With HSE06 at r2SCAN's lattice, we obtain for Zr on Y's site next to interstitial H in cubic Y2O3 in Ia-3 (charge -1, C1 symmetry) a mean H–Y distance (defect H to 4 Y neighbours) of 2.309 angstrom.